Calculated properties

compound & space group & system & functional & mean density of states in a window of roughly ±0.4 eV centred on E$_F$ [states/eV per atom] \\
\hline
TiCo6Ge6 & P6/mmm & -3% biaxial strain in the (0001) plane & LDA & 0.791 \\
orthorhombic Zr$_2$Ag & Fmmm, #69 & - & PBE & 0.714 \\